Computed values

When the C-C pair (CSi–CSi) in Si-I (net spin 1 μB at charge -1 and 0 μB at charge -2) is calculated with DD-r²SCAN (remark: the pair isn't bound at some charges), the charge-state transition level (-/2-) referenced to the VBM is 0.96 eV and the charge-state transition level (-/2-) under the CBM is 0.19 eV.
We ran HSE on Si-site Mn (MnSi) in 3C-SiC (net spin 4 μB at charge -1 and 5 μB at charge -2) (remark: such values missed their lab check) and found that its energy released on relaxing charge state -1 from the equilibrium geometry of charge state -2 to its own is 0.34 eV, its HR factor, q = -1, starting at the q = -2 geometry is 5.0, its energy of the effective phonon mode at charge -1, 1D configuration coordinate for the -1/-2 transition is 59 meV, its energy released on relaxing charge state -2 from the equilibrium geometry of charge state -1 to its own is 0.36 eV, its HR factor, q = -2, starting at the q = -1 geometry is 5.2 and its energy of the effective phonon mode at charge -2, 1D configuration coordinate for the -1/-2 transition is 62 meV.
When the In-C pair (InGe–CGe) in α-Ge (at the measured lattice, charge -1, C3v symmetry, local vibrational mode: the highest of 2, 2-fold degenerate) is calculated with r²SCAN, the harmonic vibrational wavenumber is 545 cm^-1, the harmonic mode frequency ω (64-site supercell, Brillouin zone sampled at one point) is 534 cm^-1 and the ω_harm (¹²C → ¹³C at the defect's C) is 525 cm^-1.
When the reaction Nb-O + HBr → Nb-Br + H-O of one molecule with one Nb-O bond in glassy Nb2O5 (at one 1.94 Å bond picked as typical, with the attacked Nb bonded to 7 O, and the leaving O to 2 Nb at an angle of 166° to the bond) is calculated with transition-state theory on r²SCAN+rVV10 (remark: not checked against measurements; a learned potential made the glass; the attacked bond doesn't fully break; no tunnelling or back reaction), the log₁₀ A (pre-exponential factor A in s⁻¹, with zero-point correction, 25 °C) is 13.2, the log₁₀ A (pre-exponential factor A in s⁻¹, with zero-point correction, 400 °C) is 13.1 and the log₁₀ A (pre-exponential factor A in s⁻¹, with zero-point correction, 900 °C) is 13.1.